First-principles data

r²SCAN on HSE06 geometries run on 4H-SiC, C-O pair (C_Si–O_C), 4H polytype, charge +1, spin 1/2, on the hexagonal site of C and the quasi-cubic site of Si, about Cs symmetry, nucleus: Si with 4 C at 1.88 to 1.93 Å, 3.04 Å from the atom with the most spin, mean of 2 alike finished: atomic spin population (Voronoi partitioning) = 0.017 electrons
r²SCAN+rVV10 run on (111) surface of nickel with one adatom, reaction Ni(PF3)* → Ni(PF3)(g) at the added Ni atom (originally bonded to 3 Ni), cell area 1.30 nm² (remark: not checked against measurements; a state may be metastable) finished: desorption energy (E_des) of the etch product = 3.45 eV